Calculated properties

- Ge at the Σ11 (113)[1-10] symmetric tilt grain boundary in bcc Mo, Mo substitutional site, 2.3 Å off the boundary plane, 1 solute/0.99 nm²: DFT (r2SCAN) (remark: this method missed its lab check) segregation energy from a substitutional site in bulk Mo (negative if bound) -0.43 eV
- cobalt segregated at the Mo(110)∥TiN(001) coincidence interface, interfacial solute density of one atom per 0.84 nm², 12:10 surface cells in coincidence at 26.2°, TiN side strained by -1.9% and -4.1%: RPBE (remark: not checked against measurements; an idealized interface, with no sites tried inside the TiN) segregation energy from a substitutional site in bulk Mo (negative if bound) (most stable site) -1.47 eV